compound, symmetry, system, functional, atomic volume [Å³/atom]
ordered Ta0.5Nb0.5Al3, "P4/nmm, No. 129", 2 + 2 superlattice, hybrid DFT (HSE06), 15.7